Computed values

compound & symmetry & system & functional & avg. 1NN radial relaxation around the defect (+ outward, − inward) [angstrom] & maximum host-atom displacement Δr$_{max}$ [angstrom] \\
\hline
HfZrN2O & I4mm & neutral N vacancy, 25-atom cell & DFT-r2SCAN & 0.068 & 0.079 \\
barium iridium oxide (Ba$_8$IrO$_2$) & P-1, triclinic & neutral barium vacancy (VBa) (4-fold site), 33-atom host supercell & DFT-r2SCAN & 2.098 & 2.099 \\
Sc$_8$C$_3$O & R-3m, rhombohedral & neutral scandium vacancy (VSc) (next to 2 C and 1 O), 48-atom host supercell & DFT-r2SCAN & 0.200 & 0.204 \\
MoMnGaN & P-3m1 & neutral Mn-on-Ga antisite, 32-atom cell & DFT-PBEsol & 0.007 & 0.038 \\
Sr-Au-Zn-Sn compound SrAu$_2$ZnSn & I-4m2, tetragonal & neutral zinc vacancy (VZn), 25-atom host supercell & DFT-r2SCAN & 0.129 & 0.137 \\
strontium ruthenium cobalt oxide (Sr$_2$RuCoO$_6$) & C2/m, monoclinic & neutral cobalt vacancy (VCo), 40-atom host supercell & DFT-r2SCAN & 0.125 & 0.135 \\
Cr-Pt-Ga compound CrPt$_6$Ga & P4/mmm, tetragonal & neutral platinum vacancy (VPt) (next to 4 Cr and 8 Pt), 32-atom host supercell & DFT-r2SCAN & -0.071 & 0.076 \\
SnS & P21/m & neutral S vacancy, 32-atom cell & r2SCAN+rVV10 & -0.259 & 0.344 \\